Simulation summary

Formula; Space group; System; Theory; Remark; Result
amorphous SiO2 with 4.1 OH per nm²; -; "band of the bend of OH bonded to Si (mixed with the Si-O stretch of OH bonded to Si; motion of the slab's own bonds; the 3rd highest in wavenumber of 3 such; 2 modes per cell) at the reacting site before the step O-H* + SiMe3(OMe) → O-SiMe2(OMe)* + CH4, 1.5 nm² cell"; DFT (PBEsol); "not checked against measurements; one small patch, and a learned potential made the glass; rough, from few k-points"; infrared intensity (per cell, summed over both in-plane directions) 960 km/mol
clean (110) surface of molybdenum; -; "band of the antisymmetric Mo-N stretch of N bonded to two C and two Mo (mixed with the skeletal bend at N bonded to two C and two Mo; one mode per cell) at the reacting site before the step NMe2* → NMe* + CH3* (earlier: NMe2 is adsorbed alone), 1.1 nm² surface cell"; rev-vdW-DF2; -; mean length of the stretching bonds 2.205 Å
oxygen vacancy close to the interface between amorphous Al₂O₃ and (-201) β-Ga₂O₃; -; 5.0 Å into the amorphous Al2O3 from interface 1, total charge +2, reaction: H in the O vacancy + H on a nearby anion → the vacancy + H2; r²SCAN + harmonic transition-state theory; "one path at one site in one model; only H's modes are counted; no tunnelling; not checked against measurements"; "kinetic isotope effect on the forward rate, hydrogen over deuterium (at 125 °C) 2.6; kinetic isotope effect on the forward rate, hydrogen over deuterium (at 400 °C) 2.0; kinetic isotope effect on the reverse rate, hydrogen over deuterium (at 125 °C) 1.5; kinetic isotope effect on the reverse rate, hydrogen over deuterium (at 400 °C) 1.7"
(001) superlattice composed of the perovskites SrTiO₃ and CaTiO₃; -; 3/1 superlattice, fully relaxed, space group Pmc2₁, pseudocubic axes with a ≤ b; DFT (PBEsol); not checked against measurements; "lattice constant a 3.880 Å; lattice constant b 3.880 Å; lattice constant c 3.860 Å; volume per formula unit 58.11 Å³; mean bond angle at the anions that join octahedra 165.1 degrees; largest deviation of a cell angle from 90° 0.1 degrees"
SiHI2 adsorbed on Ru/Si-terminated CsCl-type RuSi(110) precovered with 10.3 Si per nm²; -; 0.97 nm² cell; rev-vdW-DF2; -; "net Bader charge on the adsorbate -0.08 e; work function change on adsorption 0.03 eV; highest harmonic wavenumber of the adsorbate 2140 cm-1"
oxygen vacancy (V_O) in amorphous indium tin oxide with In:Sn = 1:1; -; O site with 2 In + 1 Sn neighbours, averaged over 5 sites, E_F = CBM, ½O₂ reference; HSE06 hybrid DFT; "a learned potential made the glass; not checked against measurements; some of its traps are shallow in r2SCAN, and may ionise in a larger cell"; formation energy (charge 0) 2.73 eV
β-SiC; -; Mg incorporated on the Si sublattice, M_tot = 2 μ_B at q = 0, M_tot = 1 μ_B at q = -1; r2SCAN meta-GGA; "from an extrapolated curve; such barriers missed their lab check, and real ones can be far lower"; classical capture barrier from the configuration-coordinate curves (hole capture at charge -1) 0.26 eV
antipolar orthorhombic Pbca ZrO₂ with cation fractions of 3.12% zinc and 3.12% molybdenum; -; fully relaxed, single Zr₃₀ZnMoO₆₄ SQS; r²SCAN+rVV10; -; volume per cation site 33.46 Å³
orthorhombic (Pca2_1) ZrO₂(111) ferroelectric capacitor with Ru(0001) electrodes at zero bias; -; 6 cation planes thick, hcp Ru strained to fit the film, abrupt single-domain model, polarization counted from cubic fluorite, with 1/2 H added for each outermost cation at its top interface, at the top electrode; LDA on r²SCAN+rVV10 geometries; "the same calculation in r2SCAN+rVV10 missed its lab check; includes any change in the interface's bonding"; change in the electron barrier on polarization switching (pointing away from the electrode minus toward it) -0.03 eV
ordered GeSe₀.₇₅S₀.₂₅; P-1; In incorporated on the Ge sublattice, chemically ordered alloy, 2i position bonded to 1 sulfur and 2 selenium atoms at 2.53 Å on average, referenced to the pure elemental phases; HSE06 hybrid DFT; not checked against measurements; "formation energy with Fermi level in mid gap -0.29 eV; most stable charge with Fermi level in mid gap -1 e; formation energy with Fermi level at valence band top (charge +1) -0.41 eV; formation energy with Fermi level at valence band top (charge 0) -0.07 eV; formation energy with Fermi level at valence band top (charge -1) 0.44 eV"
cuprite (Cu₂O); -; Na–Zn complex (Na(Cu)–Zn(Cu)), in the q = +1 charge state; r2SCAN meta-GGA; such values missed their lab check, which had only other elements; "initial-state Cu 2p binding-energy shift from the perfect crystal (mean over 2 atoms 2.5 Å from the defect's centre) 0.56 eV; initial-state Cu 2p binding-energy shift from the perfect crystal (mean over 2 atoms 3.3 Å from the defect's centre) 0.64 eV; initial-state Cu 2p binding-energy shift from the perfect crystal (one atom 3.5 Å from the defect's centre) 0.46 eV; initial-state Cu 2p binding-energy shift from the perfect crystal (mean over 2 atoms 3.8 Å from the defect's centre) 1.02 eV; initial-state Cu 2p binding-energy shift from the perfect crystal (mean over 2 atoms 4.1 Å from the defect's centre) 0.47 eV; initial-state Cu 2p binding-energy shift from the perfect crystal (one atom 4.5 Å from the defect's centre) 0.64 eV"
oxidation of the Ge–Si bond in SiGe (modeled by the cluster GeH(SiH₃)(OH)-SiH₃) by H₂O₂ combined with NH₃ in aqueous solution; -; 3 additional explicit water molecules, 1 M preassociated etchant, stepwise oxidation; PBE0-D3(BJ)/SMD//B3LYP-D4; "this method missed its lab check; the change with temperature is unreliable; ωB97M-V's barriers for Ge and SiGe are far above those from measured etch rates"; log10 of the Eyring rate per bond in s⁻¹ (80 °C, 1 mol/L of preassociated etchant) 2.5
the reaction SiH2Cl2* → SiH2Cl* + Cl* on Ni-terminated δ-Ni2Si(100) (axes b < a < c) precovered with 5.7 CO per nm²; -; 1.05 nm² cell; harmonic transition-state theory on r²SCAN+rVV10//rev-vdW-DF2; "the same calculation in rev-vdW-DF2 missed its lab check on clean surfaces' barriers; the layer rearranges into a higher form than its reference, and a lower one may exist; the barrier may be too high, as the path starts above the reactants' lowest state; the saddle has no imaginary mode on a rigid slab; the barrier may be too low, as DFT didn't follow the whole path"; log10 of the backward rate constant in s⁻¹ (300 °C, per site at unit coverages) 2.0
Mo₂C; Pbcn; ζ-Fe₂N-type, a shortest and b longest, slip plane (010), shear direction [001], other stresses zero; DFT (PBEsol); "not checked against measurements; in r2SCAN an instability sets in before the peak"; engineering shear strain at the peak stress 21 %
initially bare Si(111), with adatoms and rest atoms (2×2), after adsorbing 7.8 F per nm²; -; 1.53 nm² cell; r²SCAN+rVV10; "a rebuilt layer, which a real surface needn't reach; from a provisional projection"; "mean F-Si ICOHP (added F bonded to 1 Si) -8.22 eV; mean F-Si bond order ICOBI (added F bonded to 1 Si) 0.67"
NiAl; Pm-3m; vacancy-assisted vanadium migration, replacing nickel, with a nickel-site vacancy as its partner; r2SCAN meta-GGA; "this method missed its lab check; an upper bound"; activation energy of diffusion at a fixed vacancy concentration 2.78 eV
the gas-phase ligand exchange NbF5 + BBr3 → NbBrF4 + BBr2F; -; -; ωB97X-D3(BJ); -; "activation entropy at 298 K and 1 bar (from separated reactants, singlet path) -166.8 J/(mol K); zero-point contribution to the activation enthalpy (from separated reactants, singlet path) 0.7 kJ/mol"
polar Pca2₁ phase of ZrO₂ with 12.5 cat.% Ce; -; (001) layer under equibiaxial strain of 0%, one Zr₂₈Ce₄O₆₄ special quasi-random cell, domain-wall-free polarization reversal through the tetragonal phase; DFT (PBEsol); "the same calculation in r2SCAN+rVV10 missed its lab check; real films switch at far lower fields"; "intrinsic coercive field from the path's steepest slope (forward) 6.6 MV/cm; intrinsic coercive field from the path's steepest slope (backward) 6.1 MV/cm"
a-InZnO (In:Zn = 1:2); -; "O atom (bonded to 2 In and 2 Zn; 3.20 Å from the defect) at interstitial H (charge -1; as H on metal; nearest metals In at 1.9 Å, Zn at 2.0 Å, In at 2.2 Å, In at 3.2 Å and In at 3.2 Å)"; r2SCAN meta-GGA; "not checked against measurements; a learned potential made the glass; usually not the lowest form at this charge; without the cell's charged background, about 0.2 eV higher per unit of positive charge; with the core hole its sign may differ"; "initial-state O 1s binding-energy shift (relative to its element's mean in the defect-free film) -0.17 eV; initial-state O 1s binding-energy shift (relative to the same atom without the defect) -0.07 eV"
Lu₂Ni₂In; Cmmm; axes labelled so that a is shorter than b; TASK; not checked against measurements; "ballistic conductance per area (across the (001) plane) 0.550 ×10¹⁵ S/m²; ballistic conductance per area (across the (100) plane) 0.642 ×10¹⁵ S/m²; ballistic conductance per area (across the (010) plane) 0.309 ×10¹⁵ S/m²; ballistic conductance per area (across the (110) plane) 0.633 ×10¹⁵ S/m²; ballistic conductance per area (across the (101) plane) 0.691 ×10¹⁵ S/m²; ballistic conductance per area (across the (011) plane) 0.554 ×10¹⁵ S/m²"
aqueous conversion of [Sn(C2H3O2)(OH)(H2O)] (distorted trigonal pyramidal, singlet, ligand bound by 1 carboxyl O) to [Sn(C2H3O2)(OH)(H2O)] (seesaw, singlet, ligand bound by 2 carboxyl O); -; ligand, in any protonation state: acetate; ωB97M-V/SMD//B3LYP-D4 with no outer waters; not checked against measurements; standard Gibbs energy change at 25 °C -2.3 kJ/mol
surface step Ru(CH₂CHCHCH₂)(CO)₃* + O* → Ru(CH₂CHCHCH)(CO)₃* + OH* on an Ru(0001) slab carrying 10.1 preadsorbed O atoms per nm²; -; supercell area of 1.59 nm²; RPBE//rev-vdW-DF2; a ligand is bound by another atom than usual; activation barrier from the separately adsorbed reactants 0.62 eV
ZnO; -; Li–Si complex (Li(Zn)–Si(Zn)), charge +1, Cs symmetry, local vibrational mode: the 5th highest of 8 found about its light atoms, in a phonon gap; r2SCAN meta-GGA; "its lab check passed, but had no case like this; further local modes may be missing"; isotope shift of the harmonic wavenumber (⁶Li in place of ⁷Li at the defect's Li) 3.1 cm-1
R3m InGaZnO₄ with 25% of the Zn atoms replaced by Tl (3.1×10²¹ cm⁻³); -; non-SOC calculation, crystal with distinct Ga and Zn layers, ordered array of charge-neutral dopants, undoped lattice constants from r2SCAN; r2SCAN meta-GGA; "not checked against measurements; its carriers are neither clearly free nor bound"; "shift of the valence band edge on doping (aligned at the host's cores) -0.272 eV; spectral weight kept by the valence band edge 86 %; share of the valence band edge on Tl 2.1 %; shift of the conduction band edge on doping (aligned at the host's cores) -0.596 eV; spectral weight kept by the conduction band edge 85 %; share of the conduction band edge on Tl 17 %"
gaseous Hf(OiPr)3; -; name: triisopropoxohafnium; G0W0@ωB97X-D3(BJ)//ωB97X-D3(BJ); not checked against measurements; "binding energy of occupied level 13 (counted from the highest, with levels of like energy grouped) 19.3 eV; binding energy of occupied level 14 (counted from the highest, with levels of like energy grouped) 22.4 eV; binding energy of occupied level 15 (counted from the highest, with levels of like energy grouped) 24.2 eV; binding energy of occupied level 16 (counted from the highest, with levels of like energy grouped) 29.8 eV; binding energy of occupied level 17 (counted from the highest, with levels of like energy grouped) 39.2 eV"
bimolecular gas-phase exchange BBr₂CH₃ + Al(CH₃)₃ → BBr(CH₃)₂ + Al(CH₃)₂Br; -; -; PBE0-D3(BJ)//ωB97X-D3(BJ); not checked against measurements; reaction enthalpy at 298 K -108.2 kJ/mol
W; Im-3m; rhodium replacing tungsten at the pure edge (1/2)⟨111⟩ dislocation, Burgers vector b = 1/2⟨111⟩, ξ = ⟨112⟩, glide on (110), linear defect density of 1 per 7.7 Å; DFT (PBEsol); -; distance of its best site from the core's centre 0.7 Å
a-In–Ga–Zn–O with cation ratio In:Ga:Zn = 2:1:3; -; O atom (bonded to 2 Ga and 1 Zn at 1.81 to 2.05 Å), defect-free quenched configuration #5; r2SCAN meta-GGA; "such values missed their lab check; a learned potential made the glass"; "quadrupole coupling C_Q of ¹⁷O 4.51 MHz; field-gradient asymmetry η 0.76"
monoclinic HfO₂; P2₁/c; Sn–Ta complex (Sn(Hf)–Ta(Hf)), q = 0, S = 1/2, approximately C1 symmetry; DD-PBE0 on HSE06 geometries; this charge is never the stable one; "net spin on all the Hf atoms 0.07 electrons; net spin on all the O atoms 0.47 electrons; net spin on all the Sn atoms 0.37 electrons; net spin on all the Ta atoms 0.09 electrons"
β-Ga₂O₃; -; Li–Si complex (Li(Ga)–Si(Ga)), charge +1, spin 1, on the Ga site with 4 O at a mean 1.84 Å and the Ga site with 4 O at a mean 1.84 Å, about C1 symmetry, nucleus: O with 3 Ga at 1.85 to 2.00 Å, 4.93 Å from the atom with the most spin; r²SCAN on HSE06 geometries; -; "quadrupole coupling eQVzz/h of ¹⁷O 2.77 MHz; net spin on the atom (in its Voronoi cell) 0.161 electrons"
ordered Hf₀.₅Zr₀.₅O₂; Pc; W incorporated on the Hf sublattice, polar orthorhombic phase, Hf and Zr in alternate (001) planes, charge 0, spin 1, about C1 symmetry, nucleus: Zr with 7 O at 2.04 to 2.26 Å, 3.44 Å from the atom with the most spin; DD-PBE0 on HSE06 geometries; "hardly checked against measurements for such a metal; the isotropic part is numerically unsure by about 3 MHz; the isotropic part lacks core polarization"; isotropic ⁹¹Zr hyperfine coupling a -6.83 MHz
alpha-Al2O3; R-3c; Ga on Al's site next to Si on Al's site, charge +1, C1 symmetry; HSE06 at r²SCAN's lattice; -; mean distance from Si to 3 O neighbours (for the defect's Si) 1.761 Å